{"compound": "Zr3Ga5", "space_group": "Cmcm", "system": "r2SCAN structure, axes b < a < c", "method": "r2SCAN + Boltzmann transport with a constant mean free path", "remark": "not checked against measurements", "transverse orbital magnetoresistance Δρ/ρ (averaged over three axes, with field times mean free path at 100 T nm) [%]": 2.9, "transverse orbital magnetoresistance Δρ/ρ (averaged over three axes, with field times mean free path at 1000 T nm) [%]": 58, "longitudinal orbital magnetoresistance Δρ/ρ (averaged over three axes, with field times mean free path at 100 T nm) [%]": 1.4, "longitudinal orbital magnetoresistance Δρ/ρ (averaged over three axes, with field times mean free path at 1000 T nm) [%]": 23}
{"compound": "BaHg intermetallic", "space_group": "No. 221", "system": "r2SCAN lattice parameters and atomic positions", "method": "HSE06 + Boltzmann transport with a constant mean free path", "remark": "not checked against measurements", "transverse orbital magnetoresistance Δρ/ρ (averaged over three axes, with field times mean free path at 100 T nm) [%]": 0.39, "transverse orbital magnetoresistance Δρ/ρ (averaged over three axes, with field times mean free path at 1000 T nm) [%]": 24, "longitudinal orbital magnetoresistance Δρ/ρ (averaged over three axes, with field times mean free path at 100 T nm) [%]": 0.057, "longitudinal orbital magnetoresistance Δρ/ρ (averaged over three axes, with field times mean free path at 1000 T nm) [%]": 2.3}
{"compound": "CsCl-type OsHf", "system": "r2SCAN lattice parameters and atomic positions", "method": "LAK + Boltzmann transport with a constant mean free path", "remark": "not checked against measurements", "transverse orbital magnetoresistance Δρ/ρ (averaged over three axes, with field times mean free path at 100 T nm) [%]": 1.7, "transverse orbital magnetoresistance Δρ/ρ (averaged over three axes, with field times mean free path at 1000 T nm) [%]": 73, "longitudinal orbital magnetoresistance Δρ/ρ (averaged over three axes, with field times mean free path at 100 T nm) [%]": 0.23, "longitudinal orbital magnetoresistance Δρ/ρ (averaged over three axes, with field times mean free path at 1000 T nm) [%]": 2.5}
{"compound": "Mg2Ir5GaB2", "space_group": "P4/mbm", "system": "r2SCAN structure", "method": "r2SCAN + SOC + Boltzmann transport with a constant mean free path", "remark": "not checked against measurements", "transverse orbital magnetoresistance Δρ/ρ (averaged over three axes, with field times mean free path at 100 T nm) [%]": 4.8, "transverse orbital magnetoresistance Δρ/ρ (averaged over three axes, with field times mean free path at 1000 T nm) [%]": 120, "longitudinal orbital magnetoresistance Δρ/ρ (averaged over three axes, with field times mean free path at 100 T nm) [%]": 2.0, "longitudinal orbital magnetoresistance Δρ/ρ (averaged over three axes, with field times mean free path at 1000 T nm) [%]": 42}
{"compound": "LaPdSb2 (lanthanum palladium antimonide)", "space_group": "No. 129", "system": "r2SCAN lattice parameters and atomic positions", "method": "r2SCAN + Boltzmann transport with a constant mean free path", "remark": "not checked against measurements; without dispersion, so weakly bound layers or chains may lie too far apart", "transverse orbital magnetoresistance Δρ/ρ (averaged over three axes, with field times mean free path at 100 T nm) [%]": 3.5, "transverse orbital magnetoresistance Δρ/ρ (averaged over three axes, with field times mean free path at 1000 T nm) [%]": 81, "longitudinal orbital magnetoresistance Δρ/ρ (averaged over three axes, with field times mean free path at 100 T nm) [%]": 1.6, "longitudinal orbital magnetoresistance Δρ/ρ (averaged over three axes, with field times mean free path at 1000 T nm) [%]": 22}
{"compound": "Y2Ir3Ge5 (yttrium iridium germanide)", "space_group": "No. 72", "system": "r2SCAN-relaxed structure, c < a < b", "method": "r2SCAN + SOC + Boltzmann transport with a constant mean free path", "remark": "not checked against measurements", "transverse orbital magnetoresistance Δρ/ρ (averaged over three axes, with field times mean free path at 100 T nm) [%]": 3.4, "transverse orbital magnetoresistance Δρ/ρ (averaged over three axes, with field times mean free path at 1000 T nm) [%]": 83, "longitudinal orbital magnetoresistance Δρ/ρ (averaged over three axes, with field times mean free path at 100 T nm) [%]": 1.4, "longitudinal orbital magnetoresistance Δρ/ρ (averaged over three axes, with field times mean free path at 1000 T nm) [%]": 23}
{"compound": "C14 Laves phase Mg2Ba", "system": "r2SCAN lattice parameters and atomic positions", "method": "r2SCAN + Boltzmann transport with a constant mean free path", "remark": "not checked against measurements", "transverse orbital magnetoresistance Δρ/ρ (averaged over three axes, with field times mean free path at 100 T nm) [%]": 3.0, "transverse orbital magnetoresistance Δρ/ρ (averaged over three axes, with field times mean free path at 1000 T nm) [%]": 76, "longitudinal orbital magnetoresistance Δρ/ρ (averaged over three axes, with field times mean free path at 100 T nm) [%]": 1.2, "longitudinal orbital magnetoresistance Δρ/ρ (averaged over three axes, with field times mean free path at 1000 T nm) [%]": 17}
{"compound": "Cu4La5P4O4Cl2", "space_group": "No. 139", "system": "r2SCAN lattice parameters and atomic positions", "method": "PBEsol + Boltzmann transport with a constant mean free path", "remark": "not checked against measurements", "transverse orbital magnetoresistance Δρ/ρ (averaged over three axes, with field times mean free path at 100 T nm) [%]": 5.9, "transverse orbital magnetoresistance Δρ/ρ (averaged over three axes, with field times mean free path at 1000 T nm) [%]": 140, "longitudinal orbital magnetoresistance Δρ/ρ (averaged over three axes, with field times mean free path at 100 T nm) [%]": 0.14, "longitudinal orbital magnetoresistance Δρ/ρ (averaged over three axes, with field times mean free path at 1000 T nm) [%]": 0.89}
{"compound": "Li2PdH2 (lithium palladium hydride)", "space_group": "No. 139", "system": "r2SCAN lattice parameters and atomic positions", "method": "HSE06 + Boltzmann transport with a constant mean free path", "remark": "not checked against measurements", "transverse orbital magnetoresistance Δρ/ρ (averaged over three axes, with field times mean free path at 100 T nm) [%]": 0.87, "transverse orbital magnetoresistance Δρ/ρ (averaged over three axes, with field times mean free path at 1000 T nm) [%]": 44, "longitudinal orbital magnetoresistance Δρ/ρ (averaged over three axes, with field times mean free path at 100 T nm) [%]": 1.1, "longitudinal orbital magnetoresistance Δρ/ρ (averaged over three axes, with field times mean free path at 1000 T nm) [%]": 54}
{"compound": "Lu3Ru2Ge3 (lutetium ruthenium germanide)", "space_group": "No. 63", "system": "crystal structure from r²SCAN, cell edges a, b, c in order of increasing length", "method": "r2SCAN + SOC + Boltzmann transport with a constant mean free path", "remark": "not checked against measurements", "transverse orbital magnetoresistance Δρ/ρ (averaged over three axes, with field times mean free path at 100 T nm) [%]": 2.0, "transverse orbital magnetoresistance Δρ/ρ (averaged over three axes, with field times mean free path at 1000 T nm) [%]": 53, "longitudinal orbital magnetoresistance Δρ/ρ (averaged over three axes, with field times mean free path at 100 T nm) [%]": 0.45, "longitudinal orbital magnetoresistance Δρ/ρ (averaged over three axes, with field times mean free path at 1000 T nm) [%]": 8.7}
{"compound": "NaSn2As2 (sodium tin arsenide)", "space_group": "No. 166", "system": "r2SCAN lattice parameters and atomic positions", "method": "HSE06 + Boltzmann transport with a constant mean free path", "remark": "not checked against measurements; without dispersion, so weakly bound layers or chains may lie too far apart", "transverse orbital magnetoresistance Δρ/ρ (averaged over three axes, with field times mean free path at 100 T nm) [%]": 0.93, "transverse orbital magnetoresistance Δρ/ρ (averaged over three axes, with field times mean free path at 1000 T nm) [%]": 40, "longitudinal orbital magnetoresistance Δρ/ρ (averaged over three axes, with field times mean free path at 100 T nm) [%]": 0.53, "longitudinal orbital magnetoresistance Δρ/ρ (averaged over three axes, with field times mean free path at 1000 T nm) [%]": 20}
{"compound": "BaNi12B6 (barium nickel boride)", "space_group": "No. 166", "system": "r2SCAN lattice parameters and atomic positions", "method": "HSE06 + Boltzmann transport with a constant mean free path", "remark": "not checked against measurements", "transverse orbital magnetoresistance Δρ/ρ (averaged over three axes, with field times mean free path at 100 T nm) [%]": 2.2, "transverse orbital magnetoresistance Δρ/ρ (averaged over three axes, with field times mean free path at 1000 T nm) [%]": 47, "longitudinal orbital magnetoresistance Δρ/ρ (averaged over three axes, with field times mean free path at 100 T nm) [%]": 1.1, "longitudinal orbital magnetoresistance Δρ/ρ (averaged over three axes, with field times mean free path at 1000 T nm) [%]": 20}